Calculated properties

Within r²SCAN+rVV10, the removal of one surface atom as NH3(g) on AlN (10-10) surface, bare before adsorption, with 6.5 × 10¹⁴ H atoms/cm² adsorbed (surface area of 0.93 nm² per cell) (remark: not checked against measurements; an upper bound) is found to have a removal energy at the easiest site found, with any ligands taken from the surface of 6.06 eV.
Within r²SCAN+rVV10//rev-vdW-DF2, SiH3OCH(CH3)2 adsorbed on Si-terminated C54-TiSi2(111) (remark: the same calculation in rev-vdW-DF2 missed its lab check) is found to have a ΔE_ads (negative for stable adsorption) of -0.75 eV and a formation energy (gas-phase reference states: CH4, H2O, SiH4, H2) of 0.92 eV.
Within r²SCAN+rVV10, the reaction Si-C + H2O → Si-OH + H-C of one molecule with one Si-C bond in amorphous SiBCN with 8 at.% H (Si28B24N54C8H10 model) (at the saddle point for one representative bond, initial d(Si–C) = 1.81 Å, attacked Si bound to 2 N + 2 C, leaving C to 2 B + 2 Si, initial angles to the bond at C = 81°, 104°, 132°) (remark: the glass is a bond-switching model; other bonds change too; the attacked bond doesn't fully break) is found to have an imag. freq. (rest of host fixed) of 380 1/cm, a Si···C separation of the attacked centre and the leaving atom of 1.90 Å, a Si···O separation of the attacked centre and the guest molecule's O of 1.95 Å, a distance between the O of the molecule and the transferred H of 1.39 Å and a leaving C–transferred H separation of 1.19 Å.
A surface Al atom (bonded to 3 O, and to F of the adsorbate; 0.7 Å above the adsorbate-free surface's top heavy atom) beside reacted NF3 (split into NO (with O from the slab, with no bond to the surface) and 3 × F (on Al)) on clean (0001)-oriented α-Al2O3 surface (at a coverage of 0.73/nm²) was studied in PBEsol ΔSCF on r²SCAN+rVV10 geometries (remark: its lab check passed, but had no case like this; other products may be lower), where its Al 2p3/2 relative binding energy (substrate line set to zero) equals 0.31 eV.
Within LAK on r²SCAN geometries, a Ga atom (bonded to 4 O at 1.81 to 1.89 Å) (the lower in coupling of 2 such) in low-density amorphous InGaZnO4 (5.24 g/cm³) (defect-free, melt-quenched sample 2) (remark: such values missed their lab check; a learned potential made the glass) is found to have a quadrupole interaction constant C_Q of the ⁷¹Ga nucleus of -8.9 MHz.
Ga-site Si at a c-type TSD in gallium(III) nitride (GaN) (#186) (pure screw, b = [0001] along its own line, minimum-energy core found, single defect in a cell 10.4 Å long along the line) was studied in dielectric-dependent r²SCAN hybrid on r²SCAN geometries (remark: the same calculation in r2SCAN missed its lab check in Si), where its binding energy to the dislocation in charge state +1 (positive = attractive) equals 0.48 eV.
HfO2 (polar orthorhombic, No. 29) doped with La on 3.12% of cation sites and F on 1.56% of anion sites (no applied stress, one quasirandom Hf31LaO63F supercell, single-domain homogeneous reversal, Pbcm-mediated, O crossing from one side of the cation planes to the other) was studied in r²SCAN+rVV10, where its mean anion shift relative to the cation sublattice equals 0.695 Å and its path-averaged effective charge of an anion equals -2.01 e.
An O atom (bonded to 1 Ga and 3 Zn at 1.91 to 2.11 Å) in amorphous indium gallium zinc oxide with an atomic ratio of In:Ga:Zn = 1:3:6 (defect-free, melt-quenched sample 4) was studied in LAK on r²SCAN geometries (remark: such values missed their lab check; a learned potential made the glass), where its C_Q(¹⁷O) equals -2.65 MHz.
the dissociation of adsorbed Si(CH3)3(N(CH3)2) into adsorbed Si(CH3)3 and adsorbed N(CH3)2 on Mo(110) was studied in RPBE//rev-vdW-DF2 (remark: a lower path, on which other bonds change too, may exist; only an estimate, as no saddle converged), where its apparent activation energy relative to the gas-phase reactant equals 1.75 eV.
In in place of one Si atom 2.1 Å below the Ru/Si-terminated CsCl-type RuSi(110) surface was studied in r²SCAN+rVV10 on rescaled rev-vdW-DF2 geometries (remark: the same calculation in rev-vdW-DF2 missed its lab check on pure metals), where its substitution energy of In for Si (In referenced to gas-phase InH3 minus 3/2 H2, Si to solid Si) equals 0.28 eV and its seg. energy (ref. like site at depth 4.2 Å, negative favors this site) equals 0.17 eV.
Within ωB97M-V//ωB97X-D3(BJ), gaseous Co(tmeda)(CH3O)Cl (tmeda: tetramethylethylenediamine) is found to have a ground-state spin multiplicity of 4.
Ta3Ga2 (#127) (geometry optimized at the r²SCAN level) was studied in r2SCAN, where its average Fermi velocity equals 5.89 ×10⁵ m/s.
Within r²SCAN+rVV10, zinc blende Al0.67Sc0.33N with Ga on 16.7% of the cation sites (stress-free, one quasi-random Al24Sc16Ga8N48 cell) (remark: not checked against measurements) is found to have an energy relative to the wurtzite-type (B4) structure of 93.2 meV per formula unit.
Within ωB97M-V//ωB97X-D3(BJ), gaseous SiF4(NMe3) (name: tetrafluoro(trimethylamine)silicon) (remark: not checked against measurements; the ion is at best metastable; a dipole-bound anion wouldn't show in this basis) is found to have an adiabatic EA (anion relaxes to weakly associated fragments) of -0.82 eV.
Within rev-vdW-DF2, an ordered monolayer of the thiol C11H25NS (R-SH → RS* + ½ H2, R = 11-aminoundecyl) on bare Au(111) surface (grafting density 4.58 molecules/nm², 1 per simulation cell) (remark: without the metal adatoms that real thiolates bind; without the herringbone reconstruction) is found to have a number of gauche defects in the tails of 0 per cell, an average number of molecule–surface bonds of 2 per molecule and an average S–Au bond length (molecule–surface) of 2.49 Å.
an O vacancy in amorphous In-Ga oxide (In:Ga = 1:1) (180-atom sample no. 7) was studied in r2SCAN (remark: a learned potential made the glass; not checked against measurements; the RPA puts such levels lower in energy; corrected for the glass's own relaxation), where its EC − ε(+2/0) with each charge state at its lowest-energy site equals -0.34 eV.
A C atom (bonded to 3 H and Si; one of 3 alike) of intact adsorbed SiMe3(NMe2) on clean Cu(111) surface (at a coverage of 1.14/nm²) was studied in r²SCAN on r²SCAN+rVV10 geometries, where its Bader atomic charge q(C) in the electronic ground state equals -0.79 e and its full span of initial-state C 1s XPS shifts within the set of like atoms (highest − lowest) equals 0.11 eV.
Within RPBE//rev-vdW-DF2, the cyclo[CH(SiH3)CHCHCHCH](ad) → C5H5(ad) + SiH3(ad) reaction on the Si termination of TiSi(210) (unit cell with b < c < a) (remark: not checked against measurements) is found to have a ΔEr (each adsorbed species calculated separately) of -0.61 eV.
Within rev-vdW-DF2//r²SCAN+rVV10, the etch reaction 1/2 In2O3(s) + 3 H(Me2amd)(g) → In(Me2amd)3(g) + 1.5 H2O(g) (Me2amd = N,N'-dimethylacetamidinate) of crystalline In2O3 (Ia-3) (remark: only r2SCAN+rVV10 has a lab check's verdict) is found to have an energy change of the overall reaction per etched atom of 0.94 eV.
The reaction Si2H6(g) → Si2H5* + H* (dissociative adsorption) at the two atoms of one dimer (bare Si and bare Si) on clean Si(001)-(2×1) with one Ga atom in the nearest equivalent top-layer site not bonded to the reaction site (A = 2.36 nm² per surface cell) was studied in rev-vdW-DF2//r²SCAN+rVV10 (remark: not checked against measurements), where its adsorption energy before reaction, E(adsorbed) − E(separated) equals -0.55 eV and its energy of the product relative to the separated reactants equals -2.33 eV.
Within r²SCAN+rVV10, a slab model of the antipolar orthorhombic Pbca Hf0.5Zr0.5O2 (211) surface (free-standing, 5 cation layers) (indexed using lattice parameters 10.0, 5.2 and 5.1 Å, alternating planes of hafnium and zirconium, uptake of 4 H2O per 90 Å² cell on each face) (remark: not checked against measurements) is found to have an energy above the monoclinic bulk (space group P21/c), with H2O referenced to the free molecule at 0 K of 157.0 meV per cation and a total energy of the corresponding bulk phase relative to the bulk m-phase (P21/c) of 21.6 meV per cation.
Within PW6B95-D3(BJ)//ωB97X-D3(BJ), the gas-phase reaction SiCl3(CH2CH2CH3) + SiH3NHSiH3 → SiCl2(N(SiH3)2)(CH2CH2CH3) + HCl (second reactant: a molecular model of an imide bridge; surface modeled: silicon nitride) (remark: not checked against measurements; part of the path wasn't followed, so the barrier may be higher) is found to have a 298 K activation enthalpy for the singlet channel measured from the separated-reactant asymptote of 67.1 kJ mol⁻¹.
Within scalar-relativistic r²SCAN, a free pair of neutral manganese and thallium atoms (most stable electronic state found within the spin-unrestricted approach) is found to have a ⟨S²⟩(R = 1.3 Å) of 12.01, a ⟨S²⟩(R = 1.4 Å) of 3.08, a ⟨S²⟩(R = 1.5 Å) of 6.88, a ⟨S²⟩(R = 1.6 Å) of 6.78, a ⟨S²⟩(R = 1.8 Å) of 6.77 and a ⟨S²⟩(R = 2 Å) of 6.89.
The reaction C6H6N* + H* → aniline at a full inhibitor layer of aniline (bound by aniline + OH* → C6H6N* + H2O; 4.2 per nm²) on Cu2O(100) with 5.6 bridging OH/nm² (model of native copper oxide) (A = 1.43 nm² per cell) was studied in HSE06-D3(BJ)//r²SCAN+rVV10 (remark: r2SCAN+rVV10 missed its lab check on layers' densities and losses; a higher saddle may lie on the way), where its energy barrier equals 2.06 eV.
the Cl dopant at the O site of amorphous In-Ga-O with cation ratio In:Ga = 2:1 (EF = CBM, chemical-potential references ½Cl2, ½O2) was studied in DD-PBE0 (remark: a learned potential made the glass; not checked against measurements; some sites trap no further electrons), where its SD of E_form over sites (charge state +1) equals 0.33 eV.
cubic zinc-blende Al0.83Sc0.17N with 4.17% of the cations substituted by Y (unstressed, disorder represented by a single Al38Sc8Y2N48 quasirandom cell) was studied in PBEsol (remark: not checked against measurements), where its energy relative to the wurtzite-type (B4) structure equals 78.0 meV per formula unit.
Within (RPA+rSE)@PBEsol//r²SCAN+rVV10, the reaction O(surface) + 2 HCl(g) → 2 Cl(surface) + H2O(g) on (0001) face of α-quartz (SiO2), originally adsorbate-free and capped by Si-O-Si bridges, with 1.4 × 10¹⁴ O atoms/cm² each replaced by 2 Cl (surface area of 1.44 nm² per cell) (remark: not checked against measurements; a rebuilt layer, which a real surface needn't reach) is found to have a mean energy change of the reaction on going from zero to this coverage of 0.41 eV.
An O atom (neighbours Ga at 1.86 Å (which has 4 O), In at 2.10 Å (5 O), In at 2.11 Å (4 O); 3.51 Å from the defect) at an O vacancy (charge +1; the missing O was bonded to 1 In, 1 Ga and 2 Zn; nearest metals Zn at 1.8 Å, In at 2.0 Å, Zn at 2.3 Å, Ga at 2.5 Å and Zn at 3.2 Å) in amorphous In-Ga-Zn oxide (In:Ga:Zn = 1:1:2) was studied in HSE06 on r²SCAN geometries (remark: a learned potential made the glass; it may ionize in a larger cell; this form is never the stable one in HSE06), where its local s spin magnetization inside the PAW sphere equals 0.008 electrons and its α minus β p-electron population in the atom's PAW sphere equals 0.044 electrons.
Cr on Ir's site in fcc Ir (Fm-3m) was studied in PBEsol (remark: this method missed its lab check), where its change in defect formation energy at -1.5% volumetric strain under hydrostatic deformation equals -98 meV, its strain-induced change in formation energy, (111) biaxial strain of -2% equals -216 meV, its ΔE^f (σ ∥ [100], ε = -1%) equals -29 meV and its ΔE^f (σ ∥ [100], ε = +1%) equals 25 meV.
diffusion of the As interstitial or interstitialcy along the Σ5 (210)[001] symmetric tilt grain boundary in diamond-cubic Si (charge 0) was studied in HSE06 (remark: not checked against measurements), where its migration energy barrier in the [001] direction equals 0.99 eV, its migration energy barrier in the [1-20] direction equals 1.71 eV, its lowest-direction migration energy relative to bulk equals 0.81 eV and its migration barrier in the easiest direction minus the bulk's, plus the segregation energy equals -0.97 eV.
Within r2SCAN, S migration by the vacancy mechanism in β-Ga2O3 (C2/m) (path: the lowest for long-range travel along one line, on O's site, paired with a vacancy of O, charge +2) (remark: a rival form or path lies close; not checked against measurements) is found to have a diffusion barrier at -1.5% volume change under isotropic (hydrostatic) strain of 1.892 eV, a diffusion barrier at +1.5% volume change under isotropic (hydrostatic) strain of 2.088 eV, a migration energy at -2% biaxial strain in the (001) plane of 1.637 eV, a migration energy at +2% biaxial strain in the (001) plane of 2.393 eV, a migration energy at -1% strain under uniaxial stress along [100] of 1.815 eV and a migration energy at +1% strain under uniaxial stress along [100] of 2.173 eV.
Within scalar-relativistic Hartree-Fock, an isolated pair of neutral Li and Lu atoms (lowest electronic state found, relative to the separate atoms) (remark: not checked against measurements) is found to have a pair interaction energy at an interatomic distance of 1.5 Å of 5.577 eV, a pair interaction energy at an interatomic distance of 1.6 Å of 4.080 eV, a pair interaction energy at an interatomic distance of 1.8 Å of 2.212 eV, a pair interaction energy at an interatomic distance of 2 Å of 1.118 eV, a pair interaction energy at an interatomic distance of 2.2 Å of 0.453 eV and a pair interaction energy at an interatomic distance of 2.4 Å of 0.086 eV.